aqueous H2O2 oxidation, with HCl participating, of the Si–Ge bond in a cluster mimicking SiGe (SiH(GeH3)2-GeH3), extra explicit H2O: 3, etchant: 1 M and preassociated, oxidation: single-step
functional: r2SCAN-D4/SMD//B3LYP-D4
remark: this method missed its lab check
G_rel of the reactant complex (RC) at 25 °C, with the infinitely separated reactants set to zero: 26.1 kJ/mol
TS free energy vs. isolated reactants (Si-O and Ge-O made, Si-Ge and O-O broken, with 2 H transfers) at 25 °C: 108.4 kJ/mol
Gibbs free energy of the product complex relative to the separated reactants at 25 °C: -384.4 kJ/mol

a-InGaZnO (In:Ga:Zn = 1:3:2), O atom (of a hydroxyl; neighbours Ga at 1.91 Å (which has 4 O), Zn at 2.02 Å (4 O), In at 2.53 Å (5 O); H at 0.975 Å; 0.98 Å from the defect) at interstitial H (charge +1; as a hydroxyl; nearest metals Ga at 2.4 Å, Zn at 2.5 Å, Ga at 2.9 Å, In at 3.0 Å and In at 3.0 Å)
functional: LAK with a full core hole on r2SCAN geometries
remark: such values missed their lab check; a learned potential made the glass
O K-edge absorption onset shift relative to the same atom without the defect: 2.47 eV
shift in the center of gravity of the O K-edge absorption relative to the same atom without the defect: 0.81 eV

bare β-Ga2O3(010), Cl atom (bonded to Hf; Cl-Hf 2.31 Å) of intact adsorbed HfCl4, coverage 0.73 per nm²
functional: HSE06 ΔSCF on r2SCAN+rVV10 geometries
remark: not checked against measurements; the surface is metastable, as it has a lower form; at best metastable, as a reacted form is lower; a bond of the surface opens
Cl 2p3/2 binding energy shift relative to Cl bonded to Hf in gas-phase HfCl4: -1.59 eV

β-Si3N4(0001) functionalized with 6.0 NH2 and 6.0 NH per square nanometer, reaction N-H* + Ti(OEt)4 → N-Ti(OEt)3* + EtOH (first ligand exchange), slab area 1.50 nm² per cell
functional: transition-state theory on rev-vdW-DF2//r2SCAN+rVV10
remark: r2SCAN+rVV10 missed its lab check on barriers; the products lie above the transition state
log10 surface reaction rate constant (s⁻¹, from the adsorbed state, 100 °C): 5.9
log10 surface reaction rate constant (s⁻¹, from the adsorbed state, 200 °C): 7.4
log10 surface reaction rate constant (s⁻¹, from the adsorbed state, 300 °C): 8.4
log10 surface reaction rate constant (s⁻¹, from the adsorbed state, 400 °C): 9.0

rhodium (Fm-3m, cubic), under uniaxial strain perpendicular to (110), in-plane lattice parameters fixed
functional: DFT-r2SCAN
remark: run without spin, though a magnetic state lies lower at the highest stress; past the first instability in r2SCAN
true tensile stress σ at ε = 30%: 34.8 GPa
true tensile stress σ at ε = 33%: 35.0 GPa
true tensile stress σ at ε = 36%: 35.4 GPa
true tensile stress σ at ε = 39%: 35.7 GPa
true tensile stress σ at ε = 42%: 35.9 GPa
true tensile stress σ at ε = 45%: 36.0 GPa

rearranged, fluorinated (-111) surface of monoclinic HfO2 with fluorine on it, after adsorbing 4.6 molecules of HF per square nanometer, 1.31 nm^2 surface supercell
functional: r2SCAN+rVV10
remark: a rebuilt layer, which a real surface needn't reach
mean Bader charge per added hydrogen atom bonded to 1 O: 0.67 e
average H–O distance for added H with 1 bonded O neighbours: 0.989 Å

amorphous SiO2 slab with an areal density of 4.1 OH per nm², etch step (*O)3Si(OH) + HF(g) + H2O(g) → (*O)2SiF(OH) + *OH + H2O(g) (HF breaking the Si-O back bond, with H2O as the proton's relay), one Si at the site coordinated before the step to O at 1.60, 1.63, 1.64 and 1.64 Å, 1.45 nm² simulation cell
functional: r2SCAN+rVV10
remark: not checked against measurements; a better way to the gas may need less; one patch of a glass that a learned potential made; one site of one small amorphous model; the surface is metastable, as it has a lower form
energy change on desorption of the gaseous product: 0.73 eV

gallium zinc oxide (amorphous, 2 Ga per 1 Zn), Ga atom (neighbours O at 1.84, 1.85 and 1.88 Å; H at 1.54 Å; nearest metal Zn at 3.11 Å; 1.54 Å from the defect) at interstitial H (charge -1; as H on metal; nearest metals Ga at 1.5 Å, Ga at 2.6 Å, Ga at 2.8 Å, Ga at 3.1 Å and Zn at 3.1 Å)
functional: DFT-r2SCAN
remark: such values missed their lab check; a learned potential made the glass; usually not the lowest form at this charge; includes a lasting rearrangement of the glass
⁷¹Ga quadrupole coupling C_Q (eQV_zz/h): -22.3 MHz
asymmetry ηQ of the quadrupole coupling tensor: 0.20

Cl on O's site in amorphous InGaZnO4
functional: HSE06 (relaxed in HSE06)
remark: a learned potential made the glass; not checked against measurements
σ(ΔE_rxn) over sites for filling V_O from ½Cl2 (q = 0 → +1, EF = EC): 0.64 eV

a-InGaZnO (In:Ga:Zn = 2:1:3), O atom (neighbours Zn at 1.90 Å (which has 2 O), Zn at 1.96 Å (4 O), Zn at 2.03 Å (5 O), Zn at 2.08 Å (4 O); 2.83 Å from the defect) at an O vacancy (charge 0; the missing O was bonded to 1 In and 2 Zn; nearest metals Zn at 1.2 Å, In at 1.8 Å, Zn at 2.5 Å, Zn at 3.3 Å and Zn at 3.3 Å)
functional: DFT-r2SCAN
remark: such values missed their lab check; a learned potential made the glass
electric quadrupole coupling constant C_Q of the O-17 nucleus: 1.64 MHz
asymmetry ηQ of the quadrupole coupling tensor: 0.41

diamond cubic Si (Fd-3m), In on Si's site next to interstitial Co, charge 0, spin 1, about C3v symmetry, nucleus: Co with 9 Si at 2.46 to 2.80 Å and 1 In at 2.57 Å, part of the defect and with the most spin
functional: PBEsol on HSE06 geometries
spin density integrated over the atom's Voronoi cell: 1.286 electrons

oxygen vacancy (V_O) in the vicinity of the β-Ga2O3(010)/amorphous SiO2 interface, 3.1 Å into the amorphous SiO2 from interface 1, at a site bonded to 2 Si, Fermi level at the VBM of β-Ga2O3, against O2 molecules
functional: HISS
remark: one site in one model; not checked against measurements
E_form(q = 0): 5.50 eV